## Co$_2$FeO$_4$ [#74], temperature: 300, grain: 50, mass of: O, mass: 51.0
Boltzmann equation in r2SCAN+U, with O's mass set to 51 results
remark: without scattering by spins
b-axis κ$_L$ at 300 K (r2SCAN+U, phonon BTE, one element's mass altered): 20.36 W/(m K)
κ$_L$ along c at 300 K (r2SCAN+U BTE, modified mass for one element): 18.86 W/(m K)
directionally averaged κ$_L$ (300 K, 50 nm grains, r²SCAN+U phonon BTE, one element's mass modified): 8.76 W/(m K)

## MnPd3O6 [Cmmm], temperature: 300, mass of: O, mass: 32.0
Boltzmann equation in r2SCAN+U, with O's mass set to 32 results
remark: without scattering by spins
b-axis κ$_L$ at 300 K (r2SCAN+U, phonon BTE, one element's mass altered): 13.48 W/(m K)
κ$_L$ along c at 300 K (r2SCAN+U BTE, modified mass for one element): 22.88 W/(m K)

## spinel Ni$_2$GeO$_4$, temperature: 300, mass of: O, mass: 27.0
Boltzmann equation in r2SCAN+U, with O's mass set to 27 results
remark: without scattering by spins
b-axis κ$_L$ at 300 K (r2SCAN+U, phonon BTE, one element's mass altered): 29.62 W/(m K)
κ$_L$ along c at 300 K (r2SCAN+U BTE, modified mass for one element): 29.62 W/(m K)

## antipovite (Cu$_5$O$_2$(PO$_4$)$_2$), temperature: 300, mass of: P, mass: 74.9
Boltzmann equation in r2SCAN+U, with P's mass set to 74.9 results
remark: without scattering by spins
b-axis κ$_L$ at 300 K (r2SCAN+U, phonon BTE, one element's mass altered): 1.80 W/(m K)
κ$_L$ along c at 300 K (r2SCAN+U BTE, modified mass for one element): 1.63 W/(m K)

## normal spinel CoGa$_2$O$_4$, temperature: 300, mass of: Ga, mass: 52.0
Boltzmann equation in r2SCAN+U, with Ga's mass set to 52 results
remark: without scattering by spins
b-axis κ$_L$ at 300 K (r2SCAN+U, phonon BTE, one element's mass altered): 24.68 W/(m K)
κ$_L$ along c at 300 K (r2SCAN+U BTE, modified mass for one element): 24.68 W/(m K)

## Na$_2$Ni$_3$O$_5$ [#2], temperature: 300, mass of: Na, mass: 7.0
Boltzmann equation in r2SCAN+U, with Na's mass set to 7 results
remark: without scattering by spins
b-axis κ$_L$ at 300 K (r2SCAN+U, phonon BTE, one element's mass altered): 8.88 W/(m K)
κ$_L$ along c at 300 K (r2SCAN+U BTE, modified mass for one element): 7.39 W/(m K)

## MoI$_3$ [#193], temperature: 300, mass of: I, mass: 79.9
Boltzmann equation in r2SCAN+U+rVV10, with I's mass set to 79.9 results
remark: without scattering by spins
b-axis κ$_L$ at 300 K (r2SCAN+U, phonon BTE, one element's mass altered): 0.58 W/(m K)
κ$_L$ along c at 300 K (r2SCAN+U BTE, modified mass for one element): 7.52 W/(m K)

## Sr6LaMn(BO3)6 [P-1], temperature: 300, mass of: La, mass: 88.9
Boltzmann equation in r2SCAN+U, with La's mass set to 88.9 results
remark: without scattering by spins
b-axis κ$_L$ at 300 K (r2SCAN+U, phonon BTE, one element's mass altered): 1.36 W/(m K)
κ$_L$ along c at 300 K (r2SCAN+U BTE, modified mass for one element): 1.23 W/(m K)